Calculated properties

InGaZnO4 (R3m) with W on 11.1% of the Zn sites (1.4×10²¹ cm⁻³), crystal with Ga and Zn in separate layers, periodic array of neutral dopants, at the undoped r2SCAN lattice, site symmetry m, no spin-orbit coupling by HSE06 on r²SCAN geometries (remark: this method missed its lab check) → calculated change in Eg on adding as many electrons to the undoped host in jellium -0.200 eV, optical bandgap increase of the undoped host with as many excess electrons in a homogeneous neutralizing background 1.808 eV, electron effective mass from the plasma frequency (undoped host in jellium, same n) 0.593 m₀, unscreened ħω_p (undoped host, same electron count, jellium background) 2.52 eV
P63mc GaN containing 2.7×10²¹ cm⁻³ of Ge_Ga substitutional defects (6.25% of Ga sites), periodic array of neutral dopants, at the undoped r2SCAN lattice, no spin-orbit coupling by r2SCAN (remark: the same calculation in HSE06 missed its lab check) → calculated change in Eg on adding as many electrons to the undoped host in jellium -0.053 eV, optical bandgap increase of the undoped host with as many excess electrons in a homogeneous neutralizing background 2.169 eV, electron effective mass from the plasma frequency (undoped host in jellium, same n) 0.637 m₀, unscreened ħω_p (undoped host, same electron count, jellium background) 2.44 eV
β-Ga2O3 (C2/m) with Cl on 5.56% of the O sites (3.2×10²¹ cm⁻³), periodic array of neutral dopants, site beside 3 Ga (1 of them tetrahedral), at the undoped r2SCAN lattice, no spin-orbit coupling by r2SCAN (remark: the same calculation in HSE06 missed its lab check) → calculated change in Eg on adding as many electrons to the undoped host in jellium -0.043 eV, optical bandgap increase of the undoped host with as many excess electrons in a homogeneous neutralizing background 1.880 eV, electron effective mass from the plasma frequency (undoped host in jellium, same n) 0.591 m₀, unscreened ħω_p (undoped host, same electron count, jellium background) 2.72 eV
2H-WS2 (P63/mmc) with V on 4.17% of the W sites (7.7×10²⁰ cm⁻³), bulk layered crystal, periodic array of neutral dopants, at the undoped r2SCAN+rVV10 lattice, no spin-orbit coupling by HSE06 on r²SCAN+rVV10 geometries (remark: this method missed its lab check) → calculated hole-induced band gap change in the pristine host (jellium model, equal carrier density) -0.039 eV, optical mass m_opt with the acceptors replaced by host atoms and jellium at the same hole count 0.720 m₀, unscreened plasmon energy of the undoped host at matched hole density in a homogeneous neutralizing background 1.21 eV
Ge (Fd-3m) with Te on 3.12% of the Ge sites (1.4×10²¹ cm⁻³), periodic array of neutral dopants, at the undoped r2SCAN lattice, no spin-orbit coupling, conduction band edge taken at L by LAK on r²SCAN geometries (remark: the same calculation in HSE06 missed its lab check) → calculated change in Eg on adding as many electrons to the undoped host in jellium -0.024 eV
SnO2 (tetragonal, P42/mnm) with 3.12% F occupancy of the O site (1.7×10²¹ cm⁻³), periodic array of neutral dopants, at the undoped r2SCAN lattice, no spin-orbit coupling by LAK on r²SCAN geometries (remark: the same calculation in HSE06 missed its lab check) → calculated change in Eg on adding as many electrons to the undoped host in jellium -0.004 eV, optical bandgap increase of the undoped host with as many excess electrons in a homogeneous neutralizing background 1.777 eV, electron effective mass from the plasma frequency (undoped host in jellium, same n) 0.453 m₀, unscreened ħω_p (undoped host, same electron count, jellium background) 2.29 eV
Ge-doped GaAs (F-43m, 3.4×10²⁰ cm⁻³, 1.56% of Ga sites substituted), periodic array of neutral dopants, at the undoped r2SCAN lattice, no spin-orbit coupling by LAK on r²SCAN geometries (remark: the same calculation in HSE06 missed its lab check) → calculated change in Eg on adding as many electrons to the undoped host in jellium -0.004 eV
Ge (Fd-3m) with In on 3.12% of the Ge sites (1.4×10²¹ cm⁻³), periodic array of neutral dopants, at the undoped r2SCAN lattice, no spin-orbit coupling, conduction band edge taken at L by HSE06 on r²SCAN geometries (remark: this method missed its lab check; the band edge that is followed isn't the host's outermost in this method) → calculated hole-induced band gap change in the pristine host (jellium model, equal carrier density) -0.017 eV
GaAs (F-43m) with Si on 3.7% of the As sites (8.1×10²⁰ cm⁻³), periodic array of neutral dopants, at the undoped r2SCAN lattice, no spin-orbit coupling by HSE06 on r²SCAN geometries (remark: this method missed its lab check) → calculated hole-induced band gap change in the pristine host (jellium model, equal carrier density) -0.024 eV, optical bandgap increase of the undoped host with as many holes in a homogeneous neutralizing background 0.465 eV, optical mass m_opt with the acceptors replaced by host atoms and jellium at the same hole count 0.404 m₀, unscreened plasmon energy of the undoped host at matched hole density in a homogeneous neutralizing background 1.67 eV
ZnO (P63mc) with Lu on 2.78% of the Zn sites (1.2×10²¹ cm⁻³), periodic array of neutral dopants, at the undoped r2SCAN lattice, no spin-orbit coupling by r2SCAN (remark: the same calculation in HSE06 missed its lab check) → calculated change in Eg on adding as many electrons to the undoped host in jellium -0.025 eV, optical bandgap increase of the undoped host with as many excess electrons in a homogeneous neutralizing background 1.335 eV, electron effective mass from the plasma frequency (undoped host in jellium, same n) 0.469 m₀, unscreened ħω_p (undoped host, same electron count, jellium background) 1.86 eV
SnO2 (tetragonal, P42/mnm) with 6.25% P occupancy of the Sn site (1.7×10²¹ cm⁻³), periodic array of neutral dopants, at the undoped r2SCAN lattice, no spin-orbit coupling by LAK on r²SCAN geometries (remark: the same calculation in HSE06 missed its lab check) → calculated change in Eg on adding as many electrons to the undoped host in jellium -0.004 eV, optical bandgap increase of the undoped host with as many excess electrons in a homogeneous neutralizing background 1.777 eV, electron effective mass from the plasma frequency (undoped host in jellium, same n) 0.453 m₀, unscreened ħω_p (undoped host, same electron count, jellium background) 2.29 eV
2H-WS2:N (P63/mmc, [N] = 7.7×10²⁰ cm⁻³, 2.08% of S sites), bulk layered crystal, periodic array of neutral dopants, at the undoped r2SCAN+rVV10 lattice, no spin-orbit coupling by r²SCAN on r²SCAN+rVV10 geometries (remark: the same calculation in HSE06 missed its lab check) → calculated hole-induced band gap change in the pristine host (jellium model, equal carrier density) 0.009 eV, optical mass m_opt with the acceptors replaced by host atoms and jellium at the same hole count 0.794 m₀, unscreened plasmon energy of the undoped host at matched hole density in a homogeneous neutralizing background 1.15 eV
SnO2 (tetragonal, P42/mnm) with 3.12% H occupancy of the O site (1.7×10²¹ cm⁻³), periodic array of neutral dopants, at the undoped r2SCAN lattice, no spin-orbit coupling by HSE06 on r²SCAN geometries (remark: this method missed its lab check) → calculated change in Eg on adding as many electrons to the undoped host in jellium -0.156 eV, optical bandgap increase of the undoped host with as many excess electrons in a homogeneous neutralizing background 1.752 eV, electron effective mass from the plasma frequency (undoped host in jellium, same n) 0.418 m₀, unscreened ħω_p (undoped host, same electron count, jellium background) 2.38 eV
Ge (Fd-3m) with Ga on 0.463% of the Ge sites (2.0×10²⁰ cm⁻³), periodic array of neutral dopants, at the undoped r2SCAN lattice, no spin-orbit coupling, conduction band edge taken at L by r2SCAN (remark: the same calculation in HSE06 missed its lab check; the band edge that is followed isn't the host's outermost in this method) → calculated hole-induced band gap change in the pristine host (jellium model, equal carrier density) 0.002 eV
InP (F-43m) with C on 3.7% of the P sites (7.3×10²⁰ cm⁻³), periodic array of neutral dopants, at the undoped r2SCAN+rVV10 lattice, no spin-orbit coupling by HSE06 on r²SCAN geometries (remark: this method missed its lab check) → calculated hole-induced band gap change in the pristine host (jellium model, equal carrier density) -0.012 eV, optical bandgap increase of the undoped host with as many holes in a homogeneous neutralizing background 0.377 eV, optical mass m_opt with the acceptors replaced by host atoms and jellium at the same hole count 0.496 m₀, unscreened plasmon energy of the undoped host at matched hole density in a homogeneous neutralizing background 1.42 eV
4H-SiC:N (P63mc, 0.781% of C sites, [N] = 3.8×10²⁰ cm⁻³), periodic array of neutral dopants, site beside 4 Si (hexagonal), at the undoped r2SCAN lattice, site symmetry 3m, no spin-orbit coupling by LAK on r²SCAN geometries (remark: the same calculation in HSE06 missed its lab check; another form is close in energy, and other methods may prefer it) → calculated change in Eg on adding as many electrons to the undoped host in jellium -0.009 eV, electron effective mass from the plasma frequency (undoped host in jellium, same n) 0.421 m₀, unscreened ħω_p (undoped host, same electron count, jellium background) 1.11 eV